DFT results

| Crystal | Symmetry | System | Functional | Remark | Result |
|---|---|---|---|---|---|
| As₃AuLa₂Rh₄ | #115 | neutral La_Rh defect (site 2 of 3), 30-atom cell | r2SCAN | doubtful: the average over energy may be far from the value at the Fermi level itself, and can even change the other way | density of states within about 0.4 eV of the Fermi energy 0.484 states/eV per atom |
| SSc₂ | #129 | neutral V_Sc defect (5-fold site), 24-atom cell | HISS | - | density of states within about 0.4 eV of the Fermi energy 0.473 states/eV per atom |
| Pt₄Sr₃Zn₄ | #71 | neutral V_Zn defect (3-fold site), 33-atom cell | GAM | - | density of states within about 0.4 eV of the Fermi energy 0.354 states/eV per atom |
| Mo₃Se₈Ta | #25 | - | r2SCAN | - | density of states within about 0.4 eV of the Fermi energy 0.292 states/eV per atom |
| Al₂La₃O₇ | #139 | Sn_Al defect, 1 in 8 | HSE06 | - | density of states within about 0.4 eV of the Fermi energy 0.097 states/eV per atom |
| Al₄Cu₂NiRu | #38 | - | PBEsol | - | density of states within about 0.4 eV of the Fermi energy 0.319 states/eV per atom |
| BaGe₂Sn₂ | #139 | neutral Ge_Sn defect, 25-atom cell | rev-vdW-DF2 | - | density of states within about 0.4 eV of the Fermi energy 0.378 states/eV per atom |
| fcc Ir | - | Hf_Ir defect, 1 in 27 | r2SCAN+rVV10 | - | density of states within about 0.4 eV of the Fermi energy 0.861 states/eV per atom |
| Cr₃Mo₅N₈ | #25 | - | PBEsol | - | density of states within about 0.4 eV of the Fermi energy 0.562 states/eV per atom |
| Ba₂FeO₆Ta | #123 | N_O defect (next to 2 Ta), 1 in 24 | r2SCAN | not the ground state | density of states within about 0.4 eV of the Fermi energy 0.071 states/eV per atom; DOS spin polarization near EF 22.65 %; largest on-site spin moment 3.966 μB |
| Hf2Pd3In | P-3m1 | - | SG4 | - | density of states within about 0.4 eV of the Fermi energy 0.630 states/eV per atom |
| ZrTi6N7 | I4/mmm | Cl substituting for N (site 1 of 4), 7.14% Cl | r2SCAN | - | density of states within about 0.4 eV of the Fermi energy 0.412 states/eV per atom |